According to r2SCAN + T-matrix and Boltzmann transport, W on Al's site in α-Al2O3 in R-3c (neutral, 3 unpaired electrons, 1e20 defects/cm³) (remark: this method missed its lab check; leaves out scattering by the defect's spin or reorientation) has a defect contribution to the mean phonon scattering rate at 2 THz of 4.2 ns⁻¹, a defect contribution to the mean phonon scattering rate at 3 THz of 49 ns⁻¹, a defect contribution to the mean phonon scattering rate at 4 THz of 440 ns⁻¹, a defect contribution to the mean phonon scattering rate at 6 THz of 150 ns⁻¹, a defect contribution to the mean phonon scattering rate at 8 THz of 110 ns⁻¹ and a defect contribution to the mean phonon scattering rate at 12 THz of 130 ns⁻¹. At the one-shot HSE06 on r2SCAN+rVV10 orbitals and geometries level, a free-standing (010) film of 6 cation layers cut from monoclinic (P21/c) ZrO2 (with 2 HCl taken up on each face per 27 Å² cell) (remark: not checked against measurements) shows a surface formation energy (mean of both faces, relative to the crystal and free HCl at 0 K) of -0.06 J/m2, an energy above the monoclinic bulk (space group P21/c), with HCl referenced to the free molecule at 0 K of -16.2 meV per cation and a ΔE_ads per HCl vs. the bare slab (exothermic if negative) of -1.132 eV. At the RPA@PBEsol//r2SCAN+rVV10 level, atomic H adsorbed on bare Ir(111) (coverage 0.98 per nm²) shows an E_ads (negative for stable adsorption) of -2.67 eV. At the scalar-relativistic r2SCAN level, an isolated pair of neutral B and Pd atoms (lowest electronic state found, relative to the separate atoms) (remark: not checked against measurements) shows an interatomic potential at 0.125 Å of 10506.4 eV, an interatomic potential at 0.15 Å of 7617.6 eV, an interatomic potential at 0.2 Å of 4502.4 eV, an interatomic potential at 0.25 Å of 2871.4 eV, an interatomic potential at 0.3 Å of 1889.5 eV and an interatomic potential at 0.35 Å of 1283.5 eV. According to PBEsol ΔSCF on HSE06 geometries, an O atom (bonded to 4 Al at 1.85 to 1.91 Å; 4.5 Å from the defect's centre; 3.5 Å into the amorphous Al2O3 from the interface) at an O vacancy (charge +2; 5.2 Å into the amorphous Al2O3 from the interface) in a stack of amorphous Al2O3 with an amorphous ZrO2 overlayer (remark: atoms' shifts narrowly missed their lab check; one small model of the interface; includes a wider rearrangement of the stack) has a XPS binding-energy shift of O 1s from the same atom's defect-free value of 1.83 eV, an O 1s ΔBE, initial-state part (with defect minus without, same atom) of 1.93 eV and an O 1s chemical shift due to final-state effects, relative to the same atom in the defect-free system of -0.10 eV. According to rev-vdW-DF2, an adlayer of Me-amd on Sc/Si-terminated ScSi(010) (axes c < a < b) (1.6 nm² cell, Me-amd: N,N'-dimethylacetamidinate) has a Φ at 0.6 adsorbates per nm² of 2.63 eV, an adsorbate Bader charge, averaged over the adlayer, at 0.6 adsorbates/nm² of -0.75 e, a Φ at 1.3 adsorbates per nm² of 2.42 eV, an adsorbate Bader charge, averaged over the adlayer, at 1.3 adsorbates/nm² of -0.76 e, a Φ at 1.9 adsorbates per nm² of 2.30 eV and an adsorbate Bader charge, averaged over the adlayer, at 1.9 adsorbates/nm² of -0.76 e. According to ωB97X-D3(BJ), gaseous TeO2Cl2 (name: dichlorodioxotellurium) has a Te–O interatomic distance (central atom to ligand) of 1.761 Å, a Te–Cl interatomic distance (central atom to ligand) of 2.275 Å, a chlorine–tellurium–chlorine angle of 98 deg, a θ(Cl–Te–O) of 108 deg and an oxygen–tellurium–oxygen angle of 124 deg. At the ωB97M-V//ωB97X-D3(BJ) level, the gas-phase reaction Hf(CH3O)3Cp + cyclo[CH2SiH2CH2SiH2] → Hf(CH2SiH2CH2SiH2OCH3)(CH3O)2Cp (second reactant: a molecular model of a carbosilane ring of two Si; surface modeled: a low-k organosilicate) shows a transmission coefficient κ (Eckart tunneling, highest TS, 100 °C) of 1, a transmission coefficient κ (Eckart tunneling, highest TS, 200 °C) of 1, a transmission coefficient κ (Eckart tunneling, highest TS, 300 °C) of 1 and a transmission coefficient κ (Eckart tunneling, highest TS, 400 °C) of 1. According to B2GP-PLYP-D3(BJ)//ωB97X-D3(BJ), the gas-phase dissociative ionization e⁻ + HfCp(OH)3 → HfCp(OH)2⁺ + OH + 2 e⁻ (remark: not checked against measurements) has a 0 K thermochemical threshold energy of 11.22 eV. At the TASK on r2SCAN+rVV10 geometries level, a shorted capacitor of tetragonal (P4mm) PbTiO3 (001) between RuO2-ended SrRuO3(001) electrodes (17 cation planes thick, ending in PbO, cubic perovskite SrRuO3 strained to fit the film, abrupt single-domain model, with Sr in place of all the outermost cations at its top interface, polarized toward the top interface) (remark: not checked against measurements; carriers spilled into the film in r2SCAN+rVV10, so barriers and fields reflect a pinned band edge, not the interface; a band edge is near the Fermi level in r2SCAN+rVV10, so carriers may spill into the film in the reference capacitor) shows a top-interface n-type SBH change from its stoichiometric value of -0.39 eV. At the r2SCAN+rVV10 level, the N-on-O substitutional defect at a head-to-tail 90° domain wall parallel to (011) in polar o-phase (Pca21) Hf0.5Zr0.5O2 (a twin that exchanges b and c, by the operation (a,c,b), cations ordered in planes that alternate along a, charge -1, defect at (0.25, 0.75, 0.75) of the non-polar parent's cell, 3-fold O site, one defect per 75 Å² of wall) shows a shortest N bond length at the most stable site at the domain wall of 2.04 Å, a Bader charge of N at its most stable site at the domain wall of -1.73 e, a shortest N bond length in the preferred domain of 2.01 Å and a Bader atomic charge of N in the domain where it is most stable of -1.69 e. According to r2SCAN on r2SCAN+rVV10 geometries, a C atom (bonded to 3 C and Sn) of gaseous (tert-butyl)tris(dimethylamido)tin (Sn(tBu)(NMe2)3) (isolated molecule) has a Bader atomic charge q(C) in the electronic ground state of -0.25 e and a Bader charge on core-ionised C, counting the hole's positive charge of -1.09 e. At the r2SCAN with HSE06 band edges level, the Al interstitial (Al(i)) in beta-trisilicon tetranitride in P63/m (atoms exchanged with reservoirs of the pure elements) (remark: a lower state may be missing; not checked against measurements) shows a formation energy with the Fermi level at midgap of 4.28 eV and a stable charge state q at midgap EF of 1 e. At the CCSD(T)//ωB97X-D3(BJ) level, the gas-phase dissociative ionization e⁻ + CH2Ph → C7H6 (SMILES [CH]c1ccccc1) + H⁺ + 2 e⁻ (parent molecule: benzyl radical) (remark: not checked against measurements; a ground state's spin is unsure) shows a 0 K thermochemical threshold energy of 18.31 eV. At the transition-state theory on optB88-vdW//r2SCAN+rVV10 level, the reaction Hf(NMe2)4 → Hf(NMe2)3* + NMe2* (Hf(NMe2)4 = tetrakis(dimethylamido)hafnium) at a full inhibitor layer of N,N-dimethylaniline (bound by PhNMe2 → C8H10N* + ½ H2; 1.9 per nm²) on Ru(0001) (clean surface) (cell footprint 1.57 nm², gas pressure set to 10 Pa) (remark: not checked against measurements; from a constrained structure, not a true saddle; the inhibitors move aside, over an unknown barrier; the product can fall back, so it assumes a further step that takes 1 s; with estimated vibrations) shows a log10 of the net turnover frequency in s⁻¹ at 150 °C, neglecting competing reactions of -23.0, a log10 of the net turnover frequency in s⁻¹ at 250 °C, neglecting competing reactions of -22.3 and a log10 of the net turnover frequency in s⁻¹ at 350 °C, neglecting competing reactions of -21.9. According to harmonic transition-state theory on r2SCAN+rVV10//rev-vdW-DF2, Ta(NH)I(ads) → TaNI(ads) + H(ads) on ε-TaN(10-11) (N termination) (remark: the same calculation in rev-vdW-DF2 missed its lab check on barriers) has a decadic logarithm of the forward rate coefficient in s⁻¹ at 200 °C of 5.1, a decadic logarithm of the forward rate coefficient in s⁻¹ at 300 °C of 6.5, a decadic logarithm of the forward rate coefficient in s⁻¹ at 400 °C of 7.5 and a log10 of the backward rate constant in site⁻¹ s⁻¹ at 300 °C and unit coverages of -0.1. At the vdW-DF2 level, Co(CO)3(NO) on unpassivated NiAl(110) (molecularly adsorbed at 1.08 per nm²) (remark: the same calculation in r2SCAN+rVV10 missed its lab check) shows an E_ads (negative for stable adsorption) of -1.23 eV. At the a mean-field microkinetic model on RPBE//rev-vdW-DF2 (worse than guessing on published processes) level, thermal ALD of RuAl on Al-terminated RuAl(100) from Ru(acac)2(CO)2, then AlH(CH3)2 (doses: 10 Pa for 2 s then 100 Pa for 10 s, with 5 s purges, acac: acetylacetonate) (remark: this model missed its lab check; the model has no sink for the precursor's carbon, so any that stays limits growth; some by-products' volatility is assumed; no growth of RuAl, with solid C favoured; that may be false, as this functional puts deposition too far uphill) shows a net number of Al atoms deposited per unit area per cycle at 100 °C of 0.00 atoms/nm² and a net number of Ru atoms deposited per unit area per cycle at 100 °C of 0.00 atoms/nm². At the r2SCAN+rVV10 level, an MFM capacitor at 0 V (ferroelectric: Pca21 HfO2 (111), both electrodes: V-terminated VN (111)) (film thickness 6 cation planes, misfit strain taken up by rock-salt VN, sharp interfaces, no domain walls, P measured from cubic fluorite) (remark: not checked against measurements) shows a lowest eigenvalue of the in-plane strain tensor of the electrode matched to the film (tension positive) of -7.3 % and an algebraically larger principal strain of the electrode made commensurate with the film (compression negative) of -4.9 %. At the PBEsol ΔSCF on r2SCAN geometries level, the B-H pair (B(Si)–H(i)) in sinoite (disilicon dinitride oxide) (charge 0, atom: N with 1 B at 1.49 Å and 2 Si at 1.74 to 1.75 Å, 1.5 Å from the defect) (remark: such values missed their lab check) shows a ΔEB(N 1s) relative to the perfect crystal of 0.12 eV. According to LAK with a full core hole on r2SCAN geometries, an O atom (neighbours Ga at 1.89 Å (which has 5 O), In at 2.10 Å (5 O), In at 2.18 Å (6 O)) in amorphous In-Ga-Zn oxide (In:Ga:Zn = 1:2:1) (defect-free, quenched sample 2, 1 eV broadening, energy scale calibrated to ZnO's measured peak) (remark: not checked against measurements; a learned potential made the glass) has an absolute height of the 1st of 3 peaks in the oxygen K-edge absorption spectrum of 1.16 Mb, an absolute height of the 2nd of 3 peaks in the oxygen K-edge absorption spectrum of 0.70 Mb and an O K-edge absorption cross section at the 3rd of 3 peaks of 0.57 Mb. According to r2SCAN meta-GGA, a Ga atom (neighbours O at 1.87, 1.90, 1.92 and 2.01 Å; H at 1.78 Å; nearest metal Ga at 3.13 Å; 1.78 Å from the defect) at an O vacancy holding one H (charge -1; as H on metal; the missing O was bonded to 1 In and 2 Ga; nearest metals Zn at 1.7 Å, In at 1.8 Å, In at 2.3 Å, In at 2.4 Å and Ga at 3.5 Å) in amorphous 4:1:1 indium-gallium-zinc oxide (remark: such values missed their lab check; a learned potential made the glass; metals trap two of the electrons, and in HSE06 such forms are almost never as stable as charge +1) has a ⁷¹Ga quadrupolar coupling constant C_Q of 9.1 MHz and an electric field gradient asymmetry parameter of 0.53. According to transition-state theory on RPBE with r2SCAN+rVV10's prefactor, an isolated Ir adatom at the B-type step (triangular microfacet) on Cu(111) (remark: the same calculation in r2SCAN+rVV10 missed its lab check on barriers; the adatom is metastable, as it's lower once it enters or rearranges the surface; the prefactor is assumed, and may be tenfold off; only a scale, as the barrier is under 3 kT) has a step-down rate per path via exchange with a step-edge atom at 25 °C of 2e+11 s⁻¹, a step-down rate per path via exchange with a step-edge atom at 100 °C of 3.2e+11 s⁻¹, a step-down rate per path via exchange with a step-edge atom at 250 °C of 5.3e+11 s⁻¹ and a step-down rate per path via exchange with a step-edge atom at 400 °C of 7.1e+11 s⁻¹. At the r2SCAN-D4//ωB97X-D3(BJ) level, the gas-phase ligand exchange Ir(Me-amd)(CO)2 + BH3 → IrH(CO)2 + BH2N(C(CH3)(NCH3))(CH3) (Me-amd: N,N'-dimethylacetamidinate) (remark: not checked against measurements) shows a relative enthalpy ΔH of the singlet TS in step 2 of 2 at 298 K (separated reactants as zero) of -164.6 kJ/mol.